The band of the antisymmetric C-H stretch of CH3 bonded to N (4 modes per cell) at the reacting site after the step SiMe3(NMe2) → SiMe3* + NMe2* on adsorbate-free GaN(10$\bar{1}$0) (1.0 nm² cell) was studied in PBEsol (remark: not checked against measurements; the product may have lower forms; rough, from few k-points), where its infrared intensity (per cell, summed over both in-plane directions) equals 330 km/mol.
Within RPBE ΔSCF on r²SCAN+rVV10 geometries, a C atom (bonded to 3 H and C; C-C 1.51 Å; one of 6 alike) of intact adsorbed Ti(OiPr)4 on pristine Cu(111) (coverage 0.67 per nm²) (remark: not checked against measurements; the hole is probably overscreened in this small cell) is found to have a core-level C 1s binding-energy shift (relative to C bonded to 3 H and C in gaseous Ti(OiPr)4, after adding the adsorbate-free surface's work function) of -0.18 eV.
the insertion reaction Si(CH$_3$)$_4$ + SiCl$_2$ → CH$_3$Si(CH$_3$)$_2$SiCl$_2$CH$_3$ in the gas phase was studied in PW6B95-D3(BJ)//ωB97X-D3(BJ), where its reaction enthalpy at 298 K equals -152.6 kJ/mol.
The $\mathrm{C_{O}}$-$\mathrm{Si_{Hf}}$ associate in HZO (Pc, #7) (polar orthorhombic phase, Hf and Zr in alternate (001) planes, charge +1, spin 1/2, on the O site with 2 Hf and 1 Zr at a mean 2.11 Å, about C1 symmetry, nucleus: O with 1 C at 1.44 Å, 1 Hf at 2.13 Å and 2 Zr at 2.26 to 2.87 Å, 1.44 Å from the atom with the most spin) was studied in r²SCAN on HSE06 geometries (remark: in a test radical the isotropic part was over 25% off the all-electron value), where its isotropic ¹⁷O hyperfine coupling a equals -18.1 MHz and its axial ¹⁷O hyperfine coupling b (A∥ = a + 2b) equals -12.4 MHz.
A C atom (in C12H21O5Ti; bonded to 3 H and C; C-C 1.49 Å) of the adsorbed product of the step O-Ti(C5Me5)(OMe)2* + O3 → O-Ti(OMe)2(C5Me5O3)* (earlier: Ti(C5Me5)(OMe)3 binds at O-H and loses OMe as MeOH) on α-cristobalite SiO$_2$(101) slab with single (Q3) silanols at a coverage of 4.9 nm⁻² (coverage 0.61 per nm²) was studied in r²SCAN on r²SCAN+rVV10 geometries (remark: the product may have lower forms), where its Bader charge of C (ground state) equals 0.03 e, its Bader charge of C (with the core hole, counting its charge) equals -1.12 e and its adsorbate's gain of Bader electrons with the core hole (which overstates the charge transfer) equals 0.11.
In migration by the vacancy mechanism in Mo3Al (Pm-3n) (on Mo's site, paired with a vacancy of Mo) was studied in PBEsol on r²SCAN geometries (remark: not checked against measurements; an upper bound; activation energies built on it missed their lab check), where its migration barrier (along [010]) equals 4.10 eV, its upper bound on the migration barrier (in all three dimensions) equals 4.45 eV and its top of the highest hop in which the guest moves (above the lowest guest-vacancy pair) equals 2.66 eV.
A Ga atom (neighbours O at 1.87, 1.88, 1.90 and 1.92 Å; nearest metal Ga at 2.94 Å; 2.16 Å from the defect) at an O vacancy (charge +2; the missing O was bonded to 3 Ga; nearest metals Ga at 1.9 Å, Ga at 2.2 Å, Ga at 2.3 Å, Ga at 3.0 Å and Ga at 3.5 Å) in a-GaZnO (Ga:Zn = 5:1) was studied in HSE06 on r²SCAN geometries (remark: such values missed their lab check; a learned potential made the glass), where its quadrupole coupling C_Q of ⁷¹Ga equals 31.9 MHz and its field-gradient asymmetry η equals 0.12.
an O vacancy with added 2 H near the interface of SiO2 on Si0.75Ge0.25(001) strained to Si (0.3 Å into the Si0.75Ge0.25 from interface 1) was studied in HISS (remark: one site in one model; not checked against measurements), where its passivation reaction energy (negative if exothermic) exchanging atoms with H2 molecules (Fermi level at mid-gap of Si0.75Ge0.25) equals -0.62 eV.
Within harmonic transition-state theory on RPBE//rev-vdW-DF2, the SiHCl$_3$* → SiCl$_3$* + H* elementary reaction on Si-terminated PtSi ((011) facet, axes b < a < c) with an Pt precoverage of 17.7 per nm² (1.58 nm² cell) (remark: an adsorbed state may be short-lived; it may split as it lands; the saddle is mainly another motion than the bond's breaking; may be too fast, as any rise to the separated fragments isn't counted; the reactant is unbound in this method, so this means little) is found to have a log10 of the forward rate constant in s⁻¹ (200 °C) of 11.9, a log10 of the forward rate constant in s⁻¹ (300 °C) of 11.9 and a log10 of the forward rate constant in s⁻¹ (400 °C) of 12.0.
Within r²SCAN on HSE06 geometries, the $\mathrm{Ti_{Hf}}$-$\mathrm{Zr_{Hf}}$ associate in baddeleyite-type hafnium oxide (charge -1, spin 1/2, about C1 symmetry, nucleus: Ti with 7 O at 2.03 to 2.32 Å, part of the defect and with the most spin) (remark: not checked against measurements) is found to have a quadrupole coupling eQVzz/h of ⁴⁷Ti of 59.8 MHz.
solid Ga(C13H25N2)(Me)2 (C13H25N2 has SMILES CC(=CC(C)=NC(C)(C)C)[N-]C(C)(C)C) (molecular crystal, space group Fdd2, 2 formula units per primitive cell, hypothetical packing copied from the Al analogue) was studied in rev-vdW-DF2, where its density equals 1.239 g/cm³, its shortest lattice constant equals 8.037 Å, its middle lattice constant equals 17.693 Å and its longest lattice constant equals 23.301 Å.
Within r²SCAN ΔSCF on r²SCAN+rVV10 geometries, a C atom (in C2H5O; bonded to 2 H, O and C) of reacted EtOH (split into C2H5O (on Y) and H (on O)) on clean bixbyite Y$_2$O$_3$(111) surface (coverage 0.52 per nm²) (remark: its lab check passed, but had no case like this; other products may be lower) is found to have a core-level C 1s binding energy (from the vacuum level of the adsorbate-free surface, calibrated to one measured line) of 291.27 eV.